## CoFeIr₆ (P4/mmm)
r²SCAN results
ρλ along the worst axis: 12.2 ×10⁻¹⁶ Ω m²

## Ni6Ga3Al (P21/m)
r²SCAN results
ρλ along the worst axis: 13.9 ×10⁻¹⁶ Ω m²